First-principles data

r2SCAN ΔSCF on r2SCAN+rVV10 geometries run on Al2O3 (amorphous, 7.2 surface OH per nm²), Cl atom (bonded to W; one of 4 alike) of intact adsorbed WOCl4, adsorbed at a surface density of 0.90 × 10¹⁴ per cm² (remark: not checked against measurements; one small patch, and a learned potential made the glass; the surface is metastable, as it has a lower form; a bond of the surface opens) finished: EB(Cl 2p3/2) − EB(Cl 2p3/2, Cl bonded to W in WOCl4 gas) = -1.84 eV, initial-state term of ΔEB(Cl 2p3/2) relative to Cl attached to W in WOCl4 gas = -0.98 eV, Cl 2p3/2 core-level shift minus its initial-state part, relative to Cl bonded to W in gas-phase WOCl4 = -0.86 eV
PBEsol ΔSCF on r2SCAN+rVV10 geometries run on amorphous SiO2 with 4.1 OH per nm², Cl atom (in a molecule with no bond to the surface; bonded to Si; one of 6 alike) of intact adsorbed Si2Cl6, coverage 0.69 per nm² (remark: not checked against measurements; one small patch, and a learned potential made the glass; the surface is metastable, as it has a lower form) finished: EB(Cl 2p3/2) − EB(Cl 2p3/2, Cl bonded to Si in Si2Cl6 gas) = -0.65 eV
r2SCAN ΔSCF on r2SCAN+rVV10 geometries run on (2×2)-O/Ru(0001) (0.25 ML, hcp hollow), Cl atom (bonded to Si, and to Ru of the surface) of intact adsorbed Si(nPr)Cl3, adsorbed at a surface density of 0.99 × 10¹⁴ per cm² (remark: not checked against measurements; at best metastable, as a reacted form is lower) finished: core-level Cl 2p3/2 binding-energy shift (relative to Cl bonded to Si in gaseous Si(nPr)Cl3, after adding the adsorbate-free surface's work function) = -0.93 eV, initial-state part of the Cl 2p3/2 shift (relative to Cl bonded to Si in gaseous Si(nPr)Cl3, after adding the adsorbate-free surface's work function) = 1.39 eV, final-state (screening) part of the Cl 2p3/2 shift (relative to Cl bonded to Si in gaseous Si(nPr)Cl3, after adding the adsorbate-free surface's work function) = -2.32 eV
HSE06 ΔSCF on r2SCAN+rVV10 geometries run on bare GaAs(110) surface, Cl atom (bonded to Mo; one of 2 alike) of intact adsorbed MoO2Cl2, adsorbed at a surface density of 0.74 × 10¹⁴ per cm² (remark: not checked against measurements; less sure, as electrons probably drifted into a level that the hole pulls down) finished: EB(Cl 2p3/2) − EB(Cl 2p3/2, Cl bonded to Mo in MoO2Cl2 gas) = -3.21 eV
PBEsol ΔSCF on r2SCAN+rVV10 geometries run on bare Mo(110), Cl atom (bonded to Si) of intact adsorbed SiCl4, coverage 0.89 per nm² (remark: not checked against measurements; at best metastable, as a reacted form is lower; a charge-transfer final state, so the main line may lie higher) finished: chemical shift of the chlorine 2p3/2 binding energy relative to chlorine bonded to silicon in SiCl4 vapour, corrected by adding the work function of the adsorbate-free surface = -1.34 eV
PBEsol ΔSCF on r2SCAN+rVV10 geometries run on bare Cu(111) surface, Cl atom (in Cl2Mo; bonded to Mo, and to Cu of the surface; one of 2 alike) of the adsorbed product of the step MoCl3* → MoCl2* + Cl* (earlier: MoCl5 dissociates at its bond to Cl, then the fragment gives Cl to the face), adsorbed at a surface density of 1.14 × 10¹⁴ per cm² (remark: not checked against measurements; the product may have lower forms) finished: chemical shift of the chlorine 2p3/2 binding energy relative to chlorine bonded to hydrogen in HCl vapour, corrected by adding the work function of the adsorbate-free surface = -4.05 eV
PBEsol ΔSCF on r2SCAN+rVV10 geometries run on H-terminated Si(111) (one H per top-layer Si atom), Cl atom (in Cl2HMoO2; bonded to Mo; one of 2 alike) of reacted MoO2Cl2 (split into Cl2MoO (on H and Si) and O (on Si)), adsorbed at a surface density of 0.87 × 10¹⁴ per cm² (remark: not checked against measurements; other products may be lower) finished: EB(Cl 2p3/2) − EB(Cl 2p3/2, Cl bonded to Mo in MoO2Cl2 gas) = -4.22 eV
r2SCAN ΔSCF on r2SCAN+rVV10 geometries run on bare TiN(100) surface, Cl atom (bonded to Ti of the surface) of reacted ClF3 (split into Cl (on Ti) and 3 × F (on Ti)), adsorbed at a surface density of 0.86 × 10¹⁴ per cm² (remark: not checked against measurements; other products may be lower) finished: Cl 2p3/2 BE shift from Cl with 3 bonded F neighbors in ClF3 vapor (WF of the adsorbate-free surface added) = -12.14 eV, initial-state component of the Cl 2p3/2 XPS chemical shift with respect to Cl coordinated by 3 F in gaseous ClF3, after addition of the adsorbate-free substrate's work function = -8.86 eV, core-hole screening part of ΔEB(Cl 2p3/2) relative to Cl coordinated by 3 F in ClF3(g), with the adsorbate-free work function Φ added = -3.28 eV
HSE06 ΔSCF on r2SCAN+rVV10 geometries run on bare, unpassivated amorphous InGaZnO4, Cl atom (bonded to Hf, and to Zn of the surface) of intact adsorbed HfCl4, adsorbed at a surface density of 0.86 × 10¹⁴ per cm² (remark: not checked against measurements; one small patch, and a learned potential made the glass) finished: EB(Cl 2p3/2) − EB(Cl 2p3/2, Cl bonded to Hf in HfCl4 gas) = -1.09 eV
r2SCAN ΔSCF on r2SCAN+rVV10 geometries run on bare Ir(111) surface, Cl atom (bonded to 3 Ir of the surface; one of 2 alike) of the adsorbed product of the step TiCl3* → TiCl2* + Cl* (earlier: TiCl4 dissociates at its bond to Cl), adsorbed at a surface density of 0.98 × 10¹⁴ per cm² (remark: not checked against measurements; the product may have lower forms) finished: chemical shift of the chlorine 2p3/2 binding energy relative to chlorine bonded to titanium in TiCl4 vapour, corrected by adding the work function of the adsorbate-free surface = -1.76 eV, Cl 2p3/2 initial-state shift vs. Ti-bound Cl in TiCl4(g), adsorbate-free surface work function added = 1.37 eV, final-state contribution to the Cl 2p3/2 core-level shift relative to Cl bonded to Ti in gas-phase TiCl4, with the work function of the adsorbate-free surface added = -3.13 eV
r2SCAN ΔSCF on r2SCAN+rVV10 geometries run on bare RuAl(110) surface, Cl atom (in Cl4Mo; bonded to Mo, and to Al of the surface) of reacted MoCl5 (split into Cl4Mo (on Al and Ru) and Cl (on Al and Ru)), adsorbed at a surface density of 1.00 × 10¹⁴ per cm² (remark: not checked against measurements; other products may be lower) finished: chemical shift of the chlorine 2p3/2 binding energy relative to chlorine bonded to hydrogen in HCl vapour, corrected by adding the work function of the adsorbate-free surface = -4.02 eV, Cl 2p3/2 initial-state shift vs. H-bound Cl in HCl(g), adsorbate-free surface work function added = 0.21 eV, final-state contribution to the Cl 2p3/2 core-level shift relative to Cl bonded to H in gas-phase HCl, with the work function of the adsorbate-free surface added = -4.23 eV
r2SCAN ΔSCF on r2SCAN+rVV10 geometries run on fluorinated m-HfO2(-111) at a coverage of 18.3 F atoms nm⁻², Cl atom (bonded to Hf, and to Hf of the surface) of intact adsorbed HfCl4, adsorbed at a surface density of 0.76 × 10¹⁴ per cm² (remark: not checked against measurements; the surface is metastable, as it has a lower form; partly dissociated, with a bond stretched by over 18%; a bond of the surface opens) finished: EB(Cl 2p3/2) − EB(Cl 2p3/2, Cl bonded to Hf in HfCl4 gas) = -0.68 eV, initial-state term of ΔEB(Cl 2p3/2) relative to Cl attached to Hf in HfCl4 gas = 0.49 eV, Cl 2p3/2 core-level shift minus its initial-state part, relative to Cl bonded to Hf in gas-phase HfCl4 = -1.17 eV